First-principles data

With PBEsol, with the gap widened to HSE06's, we obtain for Mg₃ZnSe₄ (P4̄3m, cubic) (carriers: holes) an ion-clamped dielectric constant (E_g increased to the HSE06 value) of 4.6 and a static relative permittivity ε_r with the bandgap opened to match HSE06 of 7.4.
Calculations on MgGeAs2 (I-42d) (carriers: electrons) with PBEsol, with the gap widened to HSE06's yield an ion-clamped dielectric constant (E_g increased to the HSE06 value) of 9.8 and a static relative permittivity ε_r with the bandgap opened to match HSE06 of 12.0.